formula	space group	case	functional	remark	result
a-Al2O3 (7.2 OH/nm²)	-	reaction O-H* + HfCpCl3 → O-HfCl3* + CpH (HfCpCl3 = trichloro(cyclopentadienyl)hafnium), 1.11 nm² of surface per supercell	optB88-vdW//r2SCAN+rVV10	r2SCAN+rVV10 missed its lab check on barriers; a higher saddle may lie on the way; one patch of a glass that a learned potential made; other bonds change too; the slab has a lower form	ETS relative to the separated reactants -0.72 eV
AlN	P63mc	slip by 1/3[-12-10] on (10-10), between atomic planes 1.79 Å apart, with 2×10²⁰ free electrons per cm³	LDA on r2SCAN geometries	not checked against measurements	unstable stacking fault energy γ_usf with relaxation only normal to the slip plane 2542 mJ/m²
AlMe3 adsorbed on α-quartz SiO2(0001) with 9.7 F per nm²	-	undissociated, 0.70 molecules/nm²	RPA@PBEsol//r2SCAN+rVV10	not checked against measurements; counts from the monomer, though the vapour can be largely dimers; at best metastable, as a reacted form is lower in r2SCAN+rVV10	binding energy to the surface (negative if bound) -0.30 eV
diamond cubic Si	-	Li–vacancy defect pair (Li_i–v_Si), M_tot = 2 μ_B at q = +1, M_tot = 3 μ_B at q = 0	DFT-HSE06	the spin is unsure; one vibration describes it poorly; such barriers missed their lab check, and real ones can be far lower	classical hole capture barrier at charge 0 from the configuration coordinate diagram 0.00 eV; Eb (Marcus), hole capture, q = 0 0.00 eV
gaseous HfMe2	-	name: dimethylhafnium	ωB97M-V//ωB97X-D3(BJ)	-	proportion of Hf 5d character in the extra electron's orbital in the optimised anion structure 92 %; fraction of the relaxed anion's excess-electron orbital outside the occupied free-atom shells 7 %; root-mean-square (RMS) radius of the orbital occupied by the extra electron in the geometry-optimized anion 1.7 angstrom
the gas-phase abstraction Ru(EtCp)2 + H → Ru(cyclo[C(CH2CH2)CHCHCHCH])(EtCp) + H2	-	-	transition-state theory with Eckart tunneling on PBE0-D3(BJ)//ωB97X-D3(BJ)	not checked against measurements	log10(k∞/cm³ molecule⁻¹ s⁻¹) at 100 °C -14.1; log10(k∞/cm³ molecule⁻¹ s⁻¹) at 200 °C -13.5; log10(k∞/cm³ molecule⁻¹ s⁻¹) at 300 °C -12.9; log10(k∞/cm³ molecule⁻¹ s⁻¹) at 400 °C -12.6
clean GaAs(111)B-2×2	-	reaction H2(g) → H* + H* (dissociative adsorption) at two atoms of one trimer (bare As and bare As), 1.66 nm² cell	r2SCAN+rVV10	-	difference in zero-point energy between the transition state and the adsorbed state 0.02 eV; ZPE correction to the apparent activation barrier, measured from the separated reactants 0.07 eV; zero-point vibrational contribution to ΔE_ads in the pre-reaction state 0.05 eV; difference in zero-point energy between the product and the separated reactants (product minus reactants) 0.13 eV
H3PO4-assisted hydrolysis of the B-O bond in B(OH)2-OSi(OH)3 (a borosilicate glass cluster model) in aqueous solution	-	microsolvated by 3 extra waters, 1 mol/L etchant, associative route	ωB97M-V/C-PCM//B3LYP-D4	this method missed its lab check	Gibbs energy of activation at 25 °C taken as the largest increase from the reactants or any preceding minimum 54.5 kJ/mol; log₁₀(k_TST/s⁻¹) per bond (25 °C, [etchant] = 1 M) 3.2
ZnF2 surface with (110) orientation	-	ligand transfer F* + AlCl(CH3)2 → Cl* + AlF(CH3)2, which hands Cl to a top Zn atom (originally bonded to 5 F), periodic surface cell, 1.65 nm² in area	RPBE//r2SCAN+rVV10	r2SCAN+rVV10 missed its lab check on barriers; a higher saddle may lie on the way; a lower path may exist; the product has a lower form	overall barrier height with desorption, max(Ej − Ei) for state j after state i 0.52 eV
reaction Al(C2H5)2* + ScI3* → Al(C2H5)2I* + ScI2* on the Al/Sc-terminated Al3Sc(111) surface	-	-	r2SCAN+rVV10//rev-vdW-DF2	the same calculation in rev-vdW-DF2 missed its lab check; a lower path, on which other bonds change too, may exist	activation barrier with respect to the separately adsorbed reactants 1.28 eV
Pca2₁ Hf0.5Zr0.5O2 with 6.25% Ti on the cation sites	-	(001) epitaxial film, -1% biaxial strain, alloy modeled by one Hf15Zr15Ti2O64 SQS	r2SCAN+rVV10	-	Bader charge of Ti (average) 2.36 e; Bader charge of Hf (average) 2.73 e; Bader charge of Zr (average) 2.69 e; Bader charge of O (average) -1.34 e
amorphous indium-zinc oxide (1:3 In:Zn)	-	Zn atom (bonded to 4 O at 1.93 to 2.04 Å) (the higher in coupling of 2 such), non-defective cell, melt-quench realization 4	LAK on r2SCAN geometries	such values missed their lab check; a learned potential made the glass	⁶⁷Zn quadrupolar coupling constant C_Q 22.6 MHz
LiNbO3	R3c, rhombohedral	LiNbO3-type phase, under pure shear stress on (0001) along [1-100]	DFT-r2SCAN	this method missed its lab check	ideal shear strength τ_max (first peak of true stress vs. strain) 6.30 GPa; theoretical shear strength normalised by the shear modulus 0.107
F on O's site in amorphous In-Ga-Zn oxide (In:Ga:Zn = 4:2:3)	-	at an O site originally bonded to Ga at 1.89 Å, Ga at 1.92 Å, In at 2.29 Å, In at 2.30 Å, Fermi level at the conduction band minimum, against ½F2 and ½O2	HSE06 (relaxed in HSE06)	a learned potential made the glass; not checked against measurements; one site in one model	E_f (q = +1) -0.81 eV; E_f (q = -1) 1.25 eV
gas-phase reaction PH2(iBu) → PH2 + iBu	-	-	PBE0-D3(BJ)	-	bond dissociation enthalpy, ΔH_298 285.3 kJ/mol; ΔrS(298 K, 1 bar) 174 J/(mol K)
monoclinic Hf0.5Zr0.5O2 (P21/c) alloyed with Ge at 6.25% of the metal sites	-	-2% biaxial strain relative to the polar phase's (001) plane, lowest-energy orientation for this phase, one Hf15Zr15Ge2O64 SQS cell	DFT-PBEsol	not checked against measurements	energy above the polar Pca2_1 film -48.8 meV per formula unit